Within HSE06-D3(BJ)//r2SCAN+rVV10, the reaction OH* + EtOH → OEt* + H2O (EtOH = ethanol) on hydroxylated monoclinic ZrO2(-111), with 4.5 bridging OH per nm² (1.33 nm² cell) (remark: not checked against measurements) is found to have a reaction energy with the products still adsorbed, referenced to the separated reactants of -1.46 eV, a ΔE$_r$ for non-interacting reactants going to non-interacting products of -0.19 eV and an E$_{des}$ of the gaseous product of 1.27 eV.

Within r2SCAN+rVV10//rev-vdW-DF2, the reaction Me-amd* + O* → CH3NC(CH3)NCH2* + OH* on Rh(111) (Me-amd: N,N'-dimethylacetamidinate) (remark: not checked against measurements; the slab's lower magnetic state isn't used) is found to have an energy of reaction with all species adsorbed separately of -0.17 eV.

Within r2SCAN+rVV10//rev-vdW-DF2, the reaction Mo((CH3)3CN)2(CH3)Cl* → Mo((CH3)3CN)2Cl* + CH3* on Mo(110) (remark: this method puts whole depositions too far uphill; a ligand is bound by another atom than usual) is found to have an energy of reaction with all species adsorbed separately of -0.23 eV.

The reaction Na-O + H2O → Na-OH + H-O of one molecule with one Na-O bond in glassy Na$_2$Si$_2$O$_5$ (at one 2.2 Å bond picked for a low transition state and for a low product, with the attacked Na bonded to 3 O, and the leaving O to 1 Si and 2 Na at angles of 87° and 145° to the bond) was studied in PBE0-D3(BJ) on r2SCAN+rVV10 geometries (remark: the same calculation in r2SCAN+rVV10 missed its lab check on reaction energies; a learned potential made the glass; other bonds change too; the search is unsure in glasses with a metal; the product is barely a minimum), where its reaction energy relative to the gas-phase molecule and the pristine glass (negative = exothermic) equals -0.97 eV.

Within r2SCAN+rVV10, the reaction C4H12NSi* + H2 → C4H13NSi + H* at a full inhibitor layer of bis(dimethylamino)dimethylsilane (bound by SiMe2(NMe2)2 + H* → SiC4H12N* + C2H7N; 3.1 per nm²) on amorphous Ta$_2$O$_5$ film surface with an areal OH density of 4.7/nm² (1.27 nm² cell) (remark: this method missed its lab check on layers' densities and losses; one patch of a glass that a learned potential made; the slab has a lower form) is found to have a ΔE$_r$ for non-interacting reactants going to non-interacting products of 1.45 eV.

Within rev-vdW-DF2, the reaction CH3CCH3* → CH3CCH2* + H* on N/Ti-terminated TiN(100) (remark: not checked against measurements) is found to have an energy of reaction with all species adsorbed separately of 0.41 eV.

Within r2SCAN+rVV10, the reaction MoO2Cl2 → MoO2Cl* + Cl* at a full inhibitor layer of pyridine (bound by pyridine → C5H4N* + ½ H2; 4.7 per nm²) on W (110), bare (1.48 nm² cell) (remark: not checked against measurements; other bonds change too; the inhibitors move aside, over an unknown barrier) is found to have a reaction energy with the products still adsorbed, referenced to the separated reactants of -2.23 eV.

The reaction butanal → C4H8O(CH3)* (in which the surface's Si-C bond parts, with what it took from the surface in brackets) on methyl-terminated amorphous SiO$_2$ with residual OH (2.8 Si-CH$_3$ and 1.4 OH per nm²), a model of SiOCH (1.45 nm² cell) was studied in ωB97M-V//r2SCAN+rVV10 (remark: not checked against measurements; one patch of a glass that a learned potential made; the slab may have a lower form), where its reaction energy with the products still adsorbed, referenced to the separated reactants equals -1.72 eV.

Within r2SCAN+rVV10//rev-vdW-DF2, the elementary step RuF* → Ru* + F* on Ru(0001) in the presence of 23.6 preadsorbed B* per nm² (1.02 nm² cell) (remark: this method puts whole depositions too far uphill; the surface itself rearranges; the layer rearranges into a lower form than its reference; the layer has a lower arrangement that the search missed; the search may have missed a lower arrangement of the layer) is found to have an energy of reaction with all species adsorbed separately of -0.58 eV.

Within optB88-vdW//r2SCAN+rVV10, the reaction N-H* + MoO2Cl2 → N-MoO2Cl* + HCl at a full inhibitor layer of butyltrihydroxysilane (bound by Si(nBu)(OH)3 + NH2* → SiC4H11O3* + NH3; 3.4 per nm²) on amorphous Si3N4 with 4.3 NH2 and 4.3 NH per nm² (1.16 nm² cell) (remark: not checked against measurements; its edge-sharing tetrahedra may be unusually reactive; one patch of a glass that a learned potential made; other bonds change too; the separated products may be too high; the slab has a lower form) is found to have a ΔE$_r$ for non-interacting reactants going to non-interacting products of 1.54 eV.

Within r2SCAN+rVV10//rev-vdW-DF2, the reaction CN* → C* + N* on Al/Co-terminated CoAl(110) (remark: not checked against measurements; the slab's lower magnetic state isn't used) is found to have an energy of reaction with all species adsorbed separately of 0.00 eV.

the reaction O2* → 2 O* on Ir(111) precovered with 1.2 (EtCp) per nm² (1.61 nm² cell) was studied in optB88-vdW//rev-vdW-DF2 (remark: not checked against measurements), where its energy of reaction with all species adsorbed separately equals -2.17 eV.

Within rev-vdW-DF2//r2SCAN+rVV10, the reaction O-H* + Hf(MeCp)2Me2 → O-Hf(MeCp)Me2* + MeCpH (Hf(MeCp)2Me2 = dimethylbis(methylcyclopentadienyl)hafnium) at a full inhibitor layer of aniline (bound by aniline + OH* → C6H6N* + H2O; 4.2 per nm²), less one molecule per cell, on amorphous HfO2 with 6.7 OH per nm² (1.19 nm² cell) (remark: not checked against measurements; a surface atom is drawn up, over an unknown barrier; one patch of a glass that a learned potential made) is found to have a reaction energy with the products still adsorbed, referenced to the separated reactants of 1.76 eV and a ΔE$_r$ for non-interacting reactants going to non-interacting products of 0.84 eV.

Within r2SCAN on r2SCAN+rVV10 geometries, the reaction Si-O + HF → Si-F + H-O of one molecule with one Si-O bond in glassy MgSiO$_3$ (at one 1.65 Å bond picked for a low transition state, with the attacked Si bonded to 4 O, and the leaving O to 1 Si and 2 Mg at angles of 93° and 113° to the bond) (remark: the same calculation in r2SCAN+rVV10 missed its lab check on reaction energies; a learned potential made the glass; other bonds change too; the search is unsure in glasses with a metal; the molecule splits at another bond first) is found to have a reaction energy relative to the gas-phase molecule and the pristine glass (negative = exothermic) of -0.69 eV.

Within r2SCAN+rVV10//rev-vdW-DF2, *CH$_3$O → *CH$_3$ + *O on theta-CuAl$_2$(001) (Al-terminated) (remark: not checked against measurements) is found to have an energy of reaction with all species adsorbed separately of -1.40 eV.

Within rev-vdW-DF2//r2SCAN+rVV10, the reaction Hf(NEtMe)4 → Hf(NEtMe)3* + NEtMe* (Hf(NEtMe)4 = tetrakis(ethylmethylamido)hafnium) at a full inhibitor layer of ethanol (bound by EtOH → C2H5O* + ½ H2; 4.7 per nm²), less one molecule per cell, on bare Cu(111) (1.48 nm² cell) (remark: not checked against measurements; a product has no bond to the surface, and might desorb; includes a rearrangement of the surface; the inhibitors move aside, over an unknown barrier) is found to have a reaction energy with the products still adsorbed, referenced to the separated reactants of -1.07 eV.

the reaction Mo(N(CH3)2)2(NH2)* → Mo(N(CH3)2)2* + NH2* on Mo/N-terminated β-Mo2N(001) was studied in optB88-vdW//rev-vdW-DF2 (remark: this method puts whole depositions too far uphill), where its energy of reaction with all species adsorbed separately equals -0.15 eV.

the reaction SiHCl3* → SiHCl2* + Cl* on Si-terminated tetragonal MoSi2(112) was studied in optB88-vdW//rev-vdW-DF2 (remark: not checked against measurements), where its energy of reaction with all species adsorbed separately equals -1.29 eV.